Simulation summary

Crystal & Space group & System & Functional & Remark & Formation energy [eV atom⁻¹] & experimental value \\
\hline
Ga4SeS3 & C2/m & C2/m order with 50% unlike pairs & BLYP & doubtful: it includes the strain energy of another functional's geometry & -0.6 & - \\
K₂PbAs₂ & Ibam & - & r2SCAN & - & -0.4 & - \\
rock-salt HgS & Fm3̄m & - & RPA@r2SCAN & - & -0.1 & HgS (P3121): formation enthalpy -58.2 kJ/mol, or -0.302 eV/atom (298 K, red form) \\
As2Ga2S3Te3 & R3m & - & r2SCAN+rVV10 & - & -0.3 & - \\
AuCuO & P2₁/m & - & PBEsol & - & -0.1 & - \\
Li2HgSiSe4 & Pmn21 & - & WC & doubtful: it includes the strain energy of another functional's geometry & -0.7 & - \\
Ca₅Ga₂N₄ & Cmce & - & HSE06 & doubtful: it includes the strain energy of another functional's geometry & -0.8 & - \\
ZrNbSnS₆ & P3m1 & - & LDA & doubtful: it includes the strain energy of another functional's geometry & -1.2 & - \\
InSbSe₂ & R3m & - & rVV10 & - & -0.3 & - \\
InGeS₃ & P3̄1m & - & HSE06+D3(BJ) & - & -0.6 & - \\
CaMnF6 & R-3 & - & RPA@r2SCAN & - & -3.1 & - \\
Ir7Ni & Fm-3m & - & PBEsol & - & 0.0 & - \\